DFT results

A neutral In-on-Y antisite (site 1 of 2) in Y2InGaAl2N6 [P1, no. 1] (supercell size: 36 atoms) was studied in GGA-PBE, where its mean outward relaxation of the nearest neighbours around the defect equals -0.057 Å and its maximum change in position of a host atom equals 0.117 Å. Within r²SCAN, a neutral Cr-on-Pt antisite in A15 Cr3Pt (supercell size: 32 atoms) (remark: doubtful) is found to have a N(E) within ~0.4 eV of E_F of 0.975 states/eV per atom, a spin polarisation in the vicinity of the Fermi level of -4.82 %, a total spin moment per cell of 3.531 μ_B and a largest on-site spin moment of 1.703 μ_B. Within DFT-LDA, a (010)-oriented pyrite-type PdSe2 surface (thickness t = 12.5 Å) (remark: doubtful) is found to have a N(E) within ~0.2 eV of E_F of 0.492 states/eV per atom. Within GGA-PBE, a neutral Rh-on-Cu antisite (site 1 of 2) in IrRhCu6 [P-6m2] (24-atom cell) is found to have a N(E) within ~0.4 eV of E_F of 0.877 states/eV per atom. Within r²SCAN+rVV10, a nanosheet of BiSbSeTe2 [C2/m, no. 12] (2-layer-thick film) is found to have an ionization potential of 5.03 eV. Within PBE+D3(BJ), a (001)-oriented KF surface [Fm-3m, no. 225] (thickness t = 8.1 Å) is found to have an ionization potential of 5.98 eV. Experimentally, KF (Fm-3m) has an ionisation energy of 10.44 eV (photoelectric threshold). Within revTPSS, Hf4AgZnAl6 [C2/m, no. 12] is found to have a N(E) within ~0.4 eV of E_F of 0.556 states/eV per atom. The (110) surface of HfTiSe4 [I41/amd] (9.3 Å film) was studied in PET-MAD-S 1.6 (machine-learned potential), where its specific surface energy equals 0.30 J/m^2.